DFT results

hybrid DFT (HSE06) predicts that C$_{13}$H$_{14}$ClNO$_2$S$_2$ (space group P2$_1$) has a calculated energy band gap of 3.6 eV.
hybrid DFT (HSE06) predicts that Bi$_3$CsS$_5$ (space group Pnma) has a calculated energy band gap of 2.0 eV.